formula  symmetry  case  theory  remark  E_f [eV]
tetragonal BeCu2Cl4 (beryllium copper chloride)  #121  neutral copper vacancy, vs. pure elements, 35 atoms/cell  PBEsol  -  -0.21
monoclinic Mg-Sc-Zn compound MgScZn3  #11  neutral magnesium antisite on the zinc site (3-fold site), vs. pure elements, 40 atoms/cell  PBEsol  -  0.88
orthorhombic Hf2TaMoSi2 (hafnium tantalum molybdenum silicide)  #26  neutral native tantalum interstitial, vs. pure elements, 24 atoms/cell  r2SCAN+SOC  -  7.06
triclinic TiNb4TaC6 (titanium niobium tantalum carbide)  #1  neutral carbon vacancy (next to 4 Nb and 2 Ti), vs. pure elements, 36 atoms/cell  HSE06  doubtful: it includes the strain energy of another functional's geometry  0.20
trigonal In4 N3 P1  #156  neutral indium vacancy (site 2 of 4), vs. pure elements, 32 atoms/cell  r2SCAN+SOC  -  5.27
hexagonal Au-Ag compound Au4Ag7  #187  neutral gold vacancy (10-fold site), 33-atom cell, Au-rich growth conditions  PBEsol  -  0.95
Al1 P1 S1 Si1  -  neutral sulfur antisite on the phosphorus site in a sheet, vs. pure elements, 48 atoms/cell  HSE06  doubtful: it includes the strain energy of another functional's geometry  0.74
orthorhombic Nb-Rh-Ni compound Nb2Rh3Ni3  #47  neutral nickel antisite on the rhodium site (site 1 of 3), vs. pure elements, 32 atoms/cell  HSE06  doubtful: it includes the strain energy of another functional's geometry  0.80
trigonal Cl3 Li6 N1  #164  neutral chlorine antisite on the nitrogen site, vs. pure elements, 40 atoms/cell  WC  -  2.03
TiAl2  I41/amd  neutral Al vacancy (next to 6 Al and 6 Ti), 24-atom cell, Ti-rich  SevenNet-0 (machine-learned potential)  -  1.24
hexagonal Hf2MoN3 (hafnium molybdenum nitride)  #187  neutral nitrogen vacancy (site 2 of 3), vs. pure elements, 48 atoms/cell  HSE06  doubtful: it includes the strain energy of another functional's geometry  0.61
Pd15AuSn4  P4/mmm  neutral Pd-on-Sn antisite (site 2 of 2), 40-atom cell, from the pure elements  r2SCAN  -  1.94
CaLa9Y2  P4/mmm  neutral Y vacancy, 24-atom cell, from the pure elements  WC  doubtful: it includes the strain energy of another functional's geometry  2.35
trigonal ordered Ga0.5Al0.5Te0.375Se0.625  #156  neutral tellurium vacancy (site 2 of 3), vs. pure elements, 48 atoms/cell  rVV10  -  1.72
Sr2RuAlO6  Fm-3m  neutral Sr vacancy, 40-atom cell, from the pure elements  MACE-MPA-0 (machine-learned potential)  not the ground state  6.68
Sn3Si2  Imma  neutral Sn-on-Si antisite (site 1 of 2), 30-atom cell, Sn-rich  r2SCAN  -  0.10